transition-state theory on ωB97M-V//r²SCAN+rVV10 gives the reaction [C4H10O3P]* + Ru(chd)(CO)3 → [C4H10O3P]Ru(chd)(CO)2* + CO (Ru(chd)(CO)3 = tricarbonyl(1,3-cyclohexadiene)ruthenium) at a full inhibitor layer of butylphosphonic acid (bound by BuPO3H2 + OH* → PC4H10O3* + H2O; 3.4 per nm²) on amorphous SiO₂ with 4.1 OH/nm² (1.45 nm² surface unit cell, gas-phase pressure of 10 Pa) (remark: not checked against measurements; from a constrained structure, not a true saddle; one patch of a glass that a learned potential made; the slab has a lower form; with estimated vibrations) a log10 of the net rate per site in s⁻¹, ignoring competing reactions (150 °C) of -9.4, a log10 of the net rate per site in s⁻¹, ignoring competing reactions (250 °C) of -7.7 and a log10 of the net rate per site in s⁻¹, ignoring competing reactions (350 °C) of -6.5.